Simulation summary

## Rh₂YZr (Fm3̄m), (331) surface
r2SCAN meta-GGA results
surface energy per unit area: 1.45 J m-2

## AlNbTi₂ (I4/mmm), (112) surface
r2SCAN meta-GGA results
surface energy per unit area: 2.19 J m-2

## samarium nitride (Fm3̄m), (100) surface
r2SCAN+rVV10 results
surface energy per unit area: 1.18 J m-2

## PtTi₃ (Pm3̄m), (221) surface
r2SCAN meta-GGA results
surface energy per unit area: 2.05 J m-2

## L12 LaTl₃, (211) surface
r2SCAN meta-GGA results
surface energy per unit area: 0.73 J m-2

## NiOsPa (Imma), (110) surface, alternate slab termination, spin-restricted
r2SCAN meta-GGA results
surface energy per unit area: 2.36 J m-2

## Nd₂S₂Te (P3̄m1), (0001) surface
r2SCAN meta-GGA results
surface energy per unit area: 0.49 J m-2

## Al₃Ti₅ (I4/mmm), (112) surface
r2SCAN meta-GGA results
surface energy per unit area: 2.12 J m-2

## AlMgSc (Cmmm), (001) surface
r2SCAN meta-GGA results
surface energy per unit area: 1.26 J m-2

## Ca2TiO4 (Fd-3m), (211) surface
r2SCAN meta-GGA results
surface energy per unit area: 0.99 J m-2

## BaSn (Cmcm), (010) surface
GGA-PBE results
surface energy per unit area: 0.25 J m-2

## AcIr₂ (Fd3̄m), (311) surface
r2SCAN meta-GGA results
surface energy per unit area: 1.56 J m-2

## B₄Ir₃Ru₃Th₂ (Imm2), (101) surface
r2SCAN meta-GGA results
surface energy per unit area: 2.15 J m-2

## Heusler ScNi2Sn (Fm-3m), (110) surface, no spin
r2SCAN meta-GGA results
surface energy per unit area: 1.37 J m-2

## SiTaV (P4/nmm), (001) surface
r2SCAN meta-GGA results
surface energy per unit area: 2.81 J m-2

## strontium orthotitanate (P2₁/c), (103̄) surface
r2SCAN meta-GGA results
surface energy per unit area: 0.86 J m-2

## Cu₂Y (Imma), (121) surface
r2SCAN meta-GGA results
surface energy per unit area: 1.23 J m-2

## CoSiTa₄ (I422), (211) surface, treated as non-magnetic
r2SCAN meta-GGA results
surface energy per unit area: 2.80 J m-2

## LuPtP (P-6m2), (10-11) surface
r2SCAN meta-GGA results
surface energy per unit area: 1.24 J m-2

## rutile MgF2 (P42/mnm), (100) surface
r2SCAN meta-GGA results
surface energy per unit area: 0.88 J m-2

## Pd₂SnY (Fm3̄m), (110) surface
r2SCAN meta-GGA results
surface energy per unit area: 1.05 J m-2

## Cu₂Ga₂Y (I4/mmm), (112) surface
r2SCAN meta-GGA results
surface energy per unit area: 1.41 J m-2

## L21 Au₂InY, (110) surface
r2SCAN meta-GGA results
surface energy per unit area: 1.03 J m-2

## Al₃MoTi₄ (I4/mmm), (114) surface
r2SCAN meta-GGA results
surface energy per unit area: 2.07 J m-2